Simulation summary

KNbO$_3$ perovskite, R3m, stress-free, axes a$_{pc}$ ≤ b$_{pc}$ ≤ c$_{pc}$ / r²SCAN+rVV10 (remark: not checked against measurements; one mode may be slightly unstable) / average polar displacement of Nb along a: 0.106 Å / avg. Nb polar shift ∥ b: 0.107 Å / avg. Nb polar shift ∥ c: 0.107 Å